Calculated properties

Crystal, Symmetry, System, Method, Remark, Result, experimental value
monoclinic Bi3InS6, No. 11, -, HSE06, -, calculated band gap 1.78 eV, -
cubic Fe13Ir3, No. 221, -, r²SCAN, -, shear modulus 89 GPa; Young's modulus 233 GPa, -
trigonal Fe2Co3Si, No. 164, -, r²SCAN, -, volume 11.2 Å³ per atom, -
rosiaite-type PbSb2O6 (0001), -, -, r²SCAN, -, ionization potential 5.95 eV, -
TiV3O9, P21, -, r²SCAN+U, -, volume 12.2 Å³ per atom, -
orthorhombic TiO(SO4)·H2O, No. 19, -, r²SCAN+rVV10, -, density 2.81 g/cm³; energy above competing phases -8 meV/atom; cohesive energy 4.90 eV/atom, density 2.71 g/cm³ (orthorhombic)
tetragonal Ba2Ca2As2O, No. 139, -, HSE06, -, calculated least direct gap 1.12 eV, -
LaMg3H8, Pm-3m, (221) surface, r²SCAN, perhaps lowered by a distortion, surface energy 0.36 J/m², -
orthorhombic HfCoAs, No. 62, -, the RPA on formation and cohesion (on r²SCAN's orbitals), from ferromagnetic hcp Co, formation energy by the RPA -0.81 eV per atom, -
olivine-type Ca2SnS4, -, -, r²SCAN+rVV10, -, net moment 0.00 μB per atom, -
tetragonal TaAs (1 0 5), No. 109, -, r²SCAN, -, surface energy 2.08 J/m², -
orthorhombic ZnBeGe2N4 (0 1 0), No. 31, -, r²SCAN, -, ionization potential 5.78 eV, -
triclinic Y4Zr3O12, No. 2, -, HSE06, -, calculated least direct gap 5.96 eV; calculated band gap with spin-orbit coupling 5.83 eV, -
ReO3-type ScF3, -, -, r²SCAN+rVV10, -, shear modulus 44 GPa; Young's modulus 115 GPa, -
RbCaAs, P4/nmm, -, r²SCAN+rVV10, -, bulk modulus 24 GPa, -
K3PO4, Pnma, -, G₀W₀@r²SCAN, -, "calculated excess of the least direct gap over the band gap by G0W0, before the exciton 0.00 eV", -